r2SCAN gives Bi₂Sc₄PSe (P2/m) an elastic modulus c44 of 60.0 GPa, an elastic modulus c55 of 58.8 GPa, an elastic modulus c66 of 45.6 GPa, an elastic modulus c15 of -14.5 GPa, an elastic modulus c25 of 14.8 GPa and an elastic modulus c35 of -0.5 GPa. r²SCAN+rVV10 gives Sr2CaLaTe4 (P2/m) an elastic modulus c11 of 74.9 GPa, an elastic modulus c12 of 22.3 GPa, an elastic modulus c13 of 31.8 GPa, an elastic modulus c22 of 75.8 GPa, an elastic modulus c23 of 32.9 GPa and an elastic modulus c33 of 65.4 GPa. r2SCAN predicts that Ga₈Ag₂Cu (Immm) has an elastic modulus c11 of 96.1 GPa, an elastic modulus c12 of 48.1 GPa, an elastic modulus c13 of 57.0 GPa, an elastic modulus c22 of 80.3 GPa, an elastic modulus c23 of 56.5 GPa and an elastic modulus c33 of 106 GPa. r2SCAN gives Sc3Ir4Zn (P4/mmm) an elastic modulus c11 of 292 GPa, an elastic modulus c12 of 137 GPa, an elastic modulus c13 of 136 GPa, an elastic modulus c33 of 305 GPa, an elastic modulus c44 of 93.7 GPa and an elastic modulus c66 of 106 GPa. r2SCAN gives GdCoGa2 (Cmmm) an elastic modulus c11 of 179 GPa, an elastic modulus c12 of 53.1 GPa, an elastic modulus c13 of 54.0 GPa, an elastic modulus c22 of 190 GPa, an elastic modulus c23 of 78.1 GPa and an elastic modulus c33 of 120 GPa. r2SCAN predicts that Bi₂CuO₇S (C2/c) has an elastic modulus c44 of 12.3 GPa, an elastic modulus c55 of 42.5 GPa, an elastic modulus c66 of 22.8 GPa, an elastic modulus c15 of 14.8 GPa, an elastic modulus c25 of 6.2 GPa and an elastic modulus c35 of -5.5 GPa. r2SCAN gives Sn₃La₅O (P6₃/mcm) an elastic modulus c11 of 118 GPa, an elastic modulus c12 of 39.2 GPa, an elastic modulus c13 of 39.0 GPa, an elastic modulus c33 of 86.9 GPa and an elastic modulus c44 of 33.7 GPa. r²SCAN+rVV10 predicts that In2SiSeS2 (P-1) has an elastic modulus c45 of -0.2 GPa, an elastic modulus c46 of 2.0 GPa and an elastic modulus c56 of 0.1 GPa.